Formula, Case, Functional, Remark, ¹⁷O C_Q [MHz], EFG asymmetry parameter η
amorphous InGaZnO4 of low density (5.53 g/cm³), "O atom (neighbours Ga at 1.83 Å (which has 4 O), Zn at 1.93 Å (4 O), Zn at 1.94 Å (4 O); 2.43 Å from the defect) at interstitial H (charge -1; as H on metal; nearest metals Ga at 1.6 Å, In at 2.5 Å, In at 2.5 Å, Zn at 2.6 Å and Ga at 2.6 Å)", LAK on r2SCAN geometries, "such values missed their lab check; a learned potential made the glass; usually not the lowest form at this charge; the sign means little, as η is near 1", -4.27, 0.86